Ca3VSe4 (Pm-3m) by RPBE+U → net magnetization 0.0 μ_B/atom
B2 FeCo (Pm-3m) by DFT-LDA → net magnetization 2.2 μ_B/atom; vs observed: saturation moment per atom 2.5 μB (ordered CsCl type, 298 K, atomically ordered, approximate value)